crystal & space group & case & method & remark & result \\
\hline
bare (0001)-oriented ruthenium surface & - & C atom (in CO; bonded to O, and to Ru of the surface; one of 2 alike) of the adsorbed product of the step W(CO)5* → W(CO)4* + CO* (earlier: W(CO)6 dissociates at its bond to CO), coverage 0.99 per nm² & r²SCAN+rVV10 & the product may have lower forms & bond length C-O 1.15 Å; bond length C-Ru (to the surface) 1.88 Å; height above the adsorbate-free surface's top heavy atom 2.0 Å \\
hydroxylated monoclinic HfO2(-111), with 2.3 terminal OH and 2.3 bridging OH per nm² & - & C atom (bonded to O and Ru; one of 3 alike) of intact adsorbed tricarbonyl(1,3-cyclohexadiene)ruthenium, coverage 0.76 per nm² & r²SCAN+rVV10 & - & bond length C-O 1.15 Å; bond length C-Ru 1.90 Å; height above the adsorbate-free surface's top heavy atom 1.3 Å \\
alpha-quartz SiO2 & P3221 & C on O's site next to Hf on Si's site, charge +1, C1 symmetry & r2SCAN & - & bond length C-O (at the defect) 1.366 Å; net spin moment 1 μB \\